Computed values

ligand redistribution GaF₃(g) + TiCl₄(g) → GaClF₂(g) + TiCl₃F(g) by ωB97X-D3(BJ) => Ga-F distance (reacting bond in the first reactant) 1.73 Å, Ga-F Mayer bond order (reacting bond in the first reactant) 1.06, Hirshfeld charge on the Ga in the first reactant 0.83 e, Ti-Cl distance (reacting bond in the second reactant) 2.16 Å, Ti-Cl Mayer bond order (reacting bond in the second reactant) 1.20, Hirshfeld charge on the Ti in the second reactant 0.42 e